Computed values

When the alpha-elemental tantalum(001) surface (t_film = 16.4 Å) is calculated with AM05, the density of states within about 0.2 eV of the Fermi energy is 1.099 states/eV per atom.
We ran WC on the gold(111) surface [Im-3m, no. 229] (t_film = 8.4 Å) and found that its density of states within about 0.2 eV of the Fermi energy is 0.377 states/eV per atom.
When the HfZr(11-20) surface [P-6m2, no. 187] (t_film = 4.8 Å) is calculated with AM05, the density of states within about 0.2 eV of the Fermi energy is 1.349 states/eV per atom.
We ran GGA-PBEsol on the MgAl(10-10) surface [R-3m, no. 166] (t_film = 5.3 Å) and found that its density of states within about 0.2 eV of the Fermi energy is 0.447 states/eV per atom.
We ran GGA-PBE on Al2CS [R-3m, no. 166] (remark: doubtful) and found that its density of states within about 0.2 eV of the Fermi energy is 0.037 states/eV per atom.
When a film with its surfaces parallel to the (0001) planes of Rh3Si2 (roughly 10 angstroms thick) is calculated with GGA-PBE, the density of states within about 0.2 eV of the Fermi energy is 0.545 states/eV per atom.
We ran GGA-PBEsol on the manganese monogermanide(001) surface [P2_13, no. 198] (t_film = 7.0 Å) (remark: doubtful) and found that its density of states within about 0.2 eV of the Fermi energy is 0.741 states/eV per atom.
We ran GGA-PBEsol on the fluorite-type cobalt disilicide(111) surface [Fm-3m, no. 225] (t_film = 15.3 Å) and found that its density of states within about 0.2 eV of the Fermi energy is 0.458 states/eV per atom.
When the (111) surface of fluorite-type PtAl2 [Fm-3m] (13.6 Å film) is calculated with RPBE, the density of states within about 0.2 eV of the Fermi energy is 0.453 states/eV per atom.
We ran GGA-PBE on the tantalum(III) nitride(10-10) surface [P6_3/mmc, no. 194] (t_film = 7.5 Å) and found that its density of states within about 0.2 eV of the Fermi energy is 0.447 states/eV per atom.
When the NbW(010) surface [Cmme, no. 67] (t_film = 4.6 Å) is calculated with GGA-PBEsol, the density of states within about 0.2 eV of the Fermi energy is 1.201 states/eV per atom.
We ran RPBE on the (11-20) surface of RuRh [P-6m2] (8.1 Å film) and found that its density of states within about 0.2 eV of the Fermi energy is 1.672 states/eV per atom.
When Hf3TiN2 [Amm2, no. 38] is calculated with revPBE, the density of states within about 0.2 eV of the Fermi energy is 0.436 states/eV per atom.
When the hexagonal Ti3Sn(0001) surface (t_film = 7.0 Å) is calculated with GGA-PBEsol, the density of states within about 0.2 eV of the Fermi energy is 1.989 states/eV per atom.
When the rocksalt hafnium(IV) carbide(110) surface [Fm-3m, no. 225] (t_film = 4.9 Å) is calculated with WC, the density of states within about 0.2 eV of the Fermi energy is 0.503 states/eV per atom.
When the PdNi2(11-20) surface [P-3m1, no. 164] (t_film = 6.5 Å) is calculated with GGA-PBEsol, the density of states within about 0.2 eV of the Fermi energy is 1.766 states/eV per atom, the spin polarization P close to the Fermi level is -74.79 % and the maximum spin magnetic moment on a single atom is 0.863 μB.